DFT results

Crystal; Space group; Case; Method; Remark; Result; expt.
Ga6P5As; P3m1; -; HSE06@PBE; -; computed band gap 2.0 eV; -
KGeI3; R3m; -; DFT-r2SCAN; -; computed band gap 1.2 eV; -
wurtzite AlN; P63mc; +2% biaxial strain in the (0001) plane, other dimensions held; DFT-HSE06; -; computed lowest direct band-gap energy E_dir 4.913 eV; unstrained AlN (wurtzite, P63mc): band gap 6.2 eV (300 K, direct)
Sr2HfNbO6 (strontium hafnium niobium oxide); #123; -; rVV10; -; N(E) within ~0.2 eV of E_F 0.253 states/eV per atom; -
Sr2HfSnO6 (strontium hafnium tin oxide); #123; at 5 GPa; HSE06@PBE; -; computed band gap 4.8 eV; -
MoS2; -; sheet, +0.5% uniaxial strain along a shortest lattice vector; DFT-PBEsol; -; conduction-band effective mass 0.44 m0; -
AgMn4O8 (silver manganese oxide); #166; +2.4% uniaxial strain along [11-20]; DFT-PBEsol; -; "highest spin moment of any atom 2.629 Bohr magnetons; E_strain 4.602 meV/atom; longitudinal stress in uniaxial tension (+) or compression (−) 5.373 GPa"; -
PbTi2SnO6 (lead titanium tin oxide); #99; -; MACE-MPA-0 (machine-learned potential); "doubtful: it relaxed to a cell whose proportions differ from the given one's by over 8%; without LO-TO splitting"; top zone-centre optical mode 801 cm⁻¹; -
WMo2S6 (tungsten molybdenum sulfide); #156; -2% uniaxial strain along [11-20]; GFN1-xTB (tight binding); doubtful: it relaxed to a cell whose proportions differ from the given one's by over 8%; "hole effective mass (harmonic mean over directions) 0.804 m0; E_strain 3.599 meV/atom; longitudinal stress in uniaxial tension (+) or compression (−) -3.424 GPa"; -
NaScMn2O6 (sodium scandium manganese oxide); #121; -; PW91; not the ground state; net magnetic moment μ 0.6 Bohr magnetons per atom; -
TaNbN2 (tantalum niobium nitride); #44; +1.5% biaxial strain in the (001) plane; PET-MAD-S 1.6 (machine-learned potential); -; "E_strain 10.26 meV/atom; average in-plane stress (σ_xx + σ_yy)/2 (tensile > 0) 10.20 GPa"; -
Al2GaP2As; #156; -; DFT (LDA); -; V/N 21 Å³/atom; -